| crystal | symmetry | system | method | remark | result |
|---|---|---|---|---|---|
| silver chromium thiophosphate | P2/c, monoclinic | Hg replacing Ag, 1 in 4 | TASK | not the ground state | net spin moment of the cell 13 μB; largest spin moment on one atom 3.432 μB |
| ordered HfSb0.25As0.5P0.25 | P-6m2, hexagonal | (11-20) face, 7.5 Å film | HSE06 | - | density of states within about 0.2 eV of the Fermi level 0.417 states/eV per atom |
| Sr2Ag4ZnSn3 | P-4m2, tetragonal | neutral Ag vacancy (site 3 of 3), 30-atom cell | optB88-vdW | - | density of states within about 0.4 eV of the Fermi level 0.467 states/eV per atom |
| ordered W0.5Mo0.5S0.5Se1.5 | P21/m, monoclinic | freestanding sheet, 2 layers | PBEsol | - | electron affinity 3.77 eV |
| Sc6IrSb2 | P-62m | (10-10) surface, 6.6 Å film | HSE12 | - | work function 3.08 eV |
| Cu2CdSiS4 | Pmn21, orthorhombic | - | LDA | doubtful: it includes the strain energy of another functional's geometry | energy of formation -0.60 eV per atom |
| ordered Ga0.75Al0.25As0.5Sb0.5 | C2, monoclinic | neutral Al-on-Sb antisite defect, 48-atom cell, from the pure elements | PET-OMAD-S (machine-learned potential) | - | defect formation energy 1.76 eV |
| Hf4C2SbAs | P-6m2 | Zr substituting for Hf (site 1 of 2), 1 in 16 | HSE06 | - | density of states within about 0.4 eV of the Fermi level 0.369 states/eV per atom |